We ran GGA-PBEsol on tin germanide (SnGe₂) in P3m1 and found that its formation energy is 0.1 eV per atom.
When palladium platinum nickel silicide (PdPt₂NiSi₄) in Pm (at p = 4 GPa) is calculated with r²SCAN, the volume is 14 Å³ per atom.
When rhombohedral chromium sesquiselenide ((0001) biaxial strain, ε∥ = +2.4%, ε⊥ = 0) is calculated with r²SCAN (remark: doubtful), the density of states within about 0.2 eV of the Fermi level is 0.070 states/eV per atom and the spin polarisation near the Fermi level is 90.56 %.
We ran HSEsol on LiFeS₂O₈ in C2/m and found that its net magnetic moment is 0.4 μB per atom.
When ordered Mg₀.₅Cd₀.₅Te in P4̄m2 (uniaxial [001] strain of -2.4%, laterally clamped) is calculated with HSE06@PBE, the calculated smallest direct gap is 2.159 eV.
When GeSi₂O₆ in C222 ((100) biaxial strain, ε∥ = +3.6%, ε⊥ = 0) is calculated with PBE0@PBE, the calculated smallest direct gap is 6.777 eV.
We ran r²SCAN on elpasolite (dipotassium sodium aluminum hexafluoride) ((111) biaxial strain, ε∥ = +2%, ε⊥ = 0) and found that its energy relative to the unstrained cell is 3.966 meV/atom and its mean in-plane stress, positive in tension is 2.287 GPa.
When ordered HgS₀.₅Se₀.₅ in P3m1 is calculated with PET-MAD-S 1.6 (machine-learned potential) (remark: without LO-TO splitting), the highest zone-center phonon frequency is 261 cm⁻¹.